Q: What does DFT-r2SCAN give for RbLi2(BH4)3 (space group P6222)?
A: The formation energy per atom is -0.40 eV atom⁻¹.

Q: What does DFT-r2SCAN give for costibite CoSbS (space group Pmn21)?
A: The formation energy per atom is -0.36 eV atom⁻¹.

Task: estimate the DFT-r2SCAN result for K2LiAlH6 (space group R-3m).
Answer: formation energy per atom -0.37 eV atom⁻¹

Task: estimate the r²SCAN+rVV10 result for Zn4CdTe5 (space group No. 156).
Answer: formation energy per atom -0.51 eV atom⁻¹

Task: estimate the r²SCAN+U result for V3TiO8 (space group No. 9).
Answer: formation energy per atom -2.65 eV atom⁻¹

Q: What does r²SCAN+U+rVV10 give for ZnCr2F12 (space group P-1)?
A: The formation energy per atom is -2.35 eV atom⁻¹.

Q: What does r²SCAN+U give for NiCuF5 (space group No. 2)?
A: The formation energy per atom is -1.85 eV atom⁻¹.

Task: estimate the DFT-r2SCAN result for ZrTi2Ni2Pd2As4 (space group Pm).
Answer: formation energy per atom -0.81 eV atom⁻¹